Calculated properties

LDA+U run on TiZrO4 [Pmma], neutral interstitial O (O_i), 48-atom host supercell finished: total magnetization of the cell = 2 Bohr magnetons, largest local magnetic moment (spin contribution) = 1.031 Bohr magnetons
DFT-PBEsol run on GeSi2N4 [Pm], neutral N vacancy (VN) (site 2 of 8), 28-atom host supercell (remark: doubtful: the moment doesn't fit the electron count, so bands are partly filled on this k-mesh) finished: total magnetization of the cell = 0.562 Bohr magnetons, largest local magnetic moment (spin contribution) = 0.121 Bohr magnetons
SCAN run on novgorodovaite (CaCH2O3Cl), Sc at the Ca position (ScCa), 1/4 substitution finished: total magnetization of the cell = 1 Bohr magnetons, largest local magnetic moment (spin contribution) = 0.150 Bohr magnetons
PBE+D3(BJ) run on AlInMgO4 [Imma], neutral Mg vacancy (VMg), 28-atom host supercell finished: total magnetization of the cell = 2 Bohr magnetons, largest local magnetic moment (spin contribution) = 0.544 Bohr magnetons
DFT-PBE run on SrBa3O4 [Pm-3m], neutral Sr vacancy (VSr), 32-atom host supercell finished: total magnetization of the cell = 1.992 Bohr magnetons, largest local magnetic moment (spin contribution) = 0.146 Bohr magnetons
DFT-PBEsol run on SnMg2GeO6 [R3], In at the Ge position (InGe), 1/4 substitution finished: total magnetization of the cell = 0.998 Bohr magnetons, largest local magnetic moment (spin contribution) = 0.084 Bohr magnetons
revTPSS run on In2Al3As5 [Cm], neutral In vacancy, 30-atom cell (remark: doubtful: the moment doesn't fit the electron count, so bands are partly filled on this k-mesh) finished: total magnetization of the cell = 0.512 Bohr magnetons, largest local magnetic moment (spin contribution) = 0.106 Bohr magnetons
DFT-PBE run on alpha-quartz BeF2 [P3121], O at the F position (OF), 1/18 substitution finished: total magnetization of the cell = 1 Bohr magnetons, largest local magnetic moment (spin contribution) = 0.661 Bohr magnetons
PBE0 run on TiPbO3 [P-1], Sb at the Pb position (SbPb), 1/8 substitution (remark: doubtful) finished: total magnetization of the cell = 0.000 Bohr magnetons, largest local magnetic moment (spin contribution) = 0.001 Bohr magnetons
DFT-PBEsol run on LiAsF6 [R-3], neutral interstitial F (F_i), 32-atom host supercell finished: total magnetization of the cell = 1 Bohr magnetons, largest local magnetic moment (spin contribution) = 0.704 Bohr magnetons
MS2 run on AuBr [P42/ncm], Zn at the Au position (ZnAu), biaxial ε∥ = -1.6% on (001), doping level 1/16 finished: total magnetization of the cell = 0.998 Bohr magnetons, largest local magnetic moment (spin contribution) = 0.204 Bohr magnetons
r2SCAN+rVV10 run on GaIn5N6 [P31m], Hg at the In position (HgIn) (site 2 of 2), 1/15 substitution (remark: doubtful: the moment doesn't fit the electron count, so bands are partly filled on this k-mesh) finished: total magnetization of the cell = 0.778 Bohr magnetons, largest local magnetic moment (spin contribution) = 0.094 Bohr magnetons
DFT-r2SCAN run on MgCaF4 [I41md], Au at the Ca position (AuCa), 1/4 substitution finished: total magnetization of the cell = 1 Bohr magnetons, largest local magnetic moment (spin contribution) = 0.678 Bohr magnetons
r2SCAN+rVV10 run on CuHFCl [R3m], Co substituting for Cu, under -1% of biaxial strain in the (0001) plane (on the ordered crystal's own axes), 1 in 8 finished: total magnetization of the cell = 2 Bohr magnetons, largest local magnetic moment (spin contribution) = 1.842 Bohr magnetons
DFT (LDA) run on MoWS4 [P-6m2], Cl at the S position (ClS) (next to 3 W), 1/16 substitution (remark: doubtful) finished: total magnetization of the cell = 0.000 Bohr magnetons, largest local magnetic moment (spin contribution) = 0.000 Bohr magnetons
DFT (LDA) run on matlockite-type BaFCl [P4/nmm], S substituting for Cl, 1 in 8 finished: total magnetization of the cell = 1 Bohr magnetons, largest local magnetic moment (spin contribution) = 0.844 Bohr magnetons